## an O vacancy with added H near the interface of amorphous SiO2 on amorphous InGaZnO4, 3.3 Å into the amorphous InGaZnO4 from interface 1
hybrid DFT (HSE06) results
remark: one site in one model; one charge is only metastable; the glass itself may hold the carrier; the passivant doesn't stay bonded at the defect; includes a wider rearrangement of the stack; its depth differs with its charge; this method missed its lab check
transition level above valence band of amorphous InGaZnO4 (+3/+1): 2.74 eV

## O vacancy with 2 of its neighboring O swapped for 2 N, near the a-Al₂O₃/a-InGaZnO₄ interface, at a depth of 0.4 Å in amorphous Al₂O₃ from interface 2
DFT (r2SCAN) results
remark: one site in one model; the defect moves or rebonds away from this site; includes a wider rearrangement of the stack; an unsure charge correction; the same calculation in HSE06 missed its lab check
transition level above valence band of amorphous InGaZnO4 (+3/+2): 1.39 eV